Calculated properties

Task: estimate the M06-SX result for CsInCl2 [No. 166] (on the lattice of CsInBr2).
Answer: computed band gap 3.89 eV

Task: estimate the DFT-HSE06 result for Ca2Cu2NAs [No. 187].
Answer: computed band gap 0.00 eV

Q: What does vdW-DF2 give for Ga3AlP2Sb2 [No. 160] (+2.4% uniaxial strain along [11-20])?
A: The computed band gap is 0.00 eV.

Q: What does DFT-HSE06 give for Cu2ZnSnS4 [I-4] (+2.4% biaxial strain in the (001) plane)?
A: The computed band gap is 1.35 eV.